Calculated properties

Task: estimate the r2SCAN meta-GGA result for Ag3Cs2TeBr3 in P2_1.
Answer: V/N 33.1 Å3/atom